formula	space group	functional	wavelength of the dip in R(λ) [nm]	reflectance at the dip [%]
Ac4Ir2Se	R-3m	r²SCAN+rVV10	540	29
BaPdPtAl₂	P4/nmm	r²SCAN	410	31
SrCoGa	P4/nmm	r²SCAN+rVV10	460	42
ScNi₅Al₇	Imm2	r²SCAN	400	46